Computed values

α-cristobalite SiO₂(101) slab bearing 4.9 single silanols (≡Si-OH) per square nanometer of surface, band of the antisymmetric Ge-O stretch of OH bonded to Ge (mixed with the Ge-O stretch of O bonded to Ge and Hf; torsion of OH bonded to Ge; one mode per cell) at the reacting site after the step Ge-O-H* + Hf(NMe2)4 → Ge-O-Hf(NMe2)3* + HNMe2 (earlier: GeCl4 binds at O-H and loses Cl as HCl, then H2O replaces the grafted group's Cl with OH, releasing HCl (three times)), 1.6 nm² supercell by r2SCAN+rVV10 (remark: the product may have lower forms) => avg. bond length (stretching bonds) 1.749 Å, Cartesian harmonic force constant k coupling the two atoms along their bond 23.8 eV/Å², portion of the band attributable to the stated motion 30 %